{"formula": "CrCo4Al3", "sg": "P4/mmm", "xc": "DFT (LDA)", "net magnetic moment μ [μB per atom]": 0.38}
{"formula": "FeCd2SeTe2", "sg": "C2/m", "case": "on the lattice of FeGe2SeTe2", "xc": "DFT-HSE06", "remark": "doubtful: the cell's symmetry or starting geometry may have kept it from a lower structure", "net magnetic moment μ [μB per atom]": 0.00}
{"formula": "MgCoO2", "sg": "Pmmm", "xc": "DFT-PBEsol", "net magnetic moment μ [μB per atom]": 0.00}
{"formula": "HfVSnS6", "sg": "P3m1", "case": "spins ferromagnetic", "xc": "mTASK", "net magnetic moment μ [μB per atom]": 0.11}
{"formula": "Ce2Ir3PdSi4", "sg": "P-4m2", "case": "at 5 GPa", "xc": "DFT-r2SCAN", "net magnetic moment μ [μB per atom]": 0.14}
{"formula": "Fe3C", "sg": "P6322", "case": "-1.5% biaxial strain in the (0001) plane", "xc": "DFT-PBEsol", "net magnetic moment μ [μB per atom]": 1.32, "observed": "unstrained Fe3C (cementite, Pnma): saturation moment per atom = 1.2 μB (291 K, average per Fe atom at 18 C)"}
{"formula": "FeCoB2", "sg": "Amm2", "case": "+3% biaxial strain in the (100) plane", "xc": "DFT (LDA)", "net magnetic moment μ [μB per atom]": 0.21}
{"formula": "Ru3Ga", "sg": "Fm-3m", "xc": "BEEF-vdW", "net magnetic moment μ [μB per atom]": 0.37}
{"formula": "MnCoCd2", "sg": "P4/mmm", "xc": "DFT-HSE06", "net magnetic moment μ [μB per atom]": 1.53}
{"formula": "LiNbCoAl", "sg": "P4_2/mmc", "xc": "PBEsol+SOC", "net magnetic moment μ [μB per atom]": 0.13}
{"formula": "MnB2SiO6", "sg": "R-3", "xc": "DFT-PBEsol", "net magnetic moment μ [μB per atom]": 0.50}
{"formula": "LuVAsO", "sg": "Pmma", "xc": "WC", "net magnetic moment μ [μB per atom]": 0.00}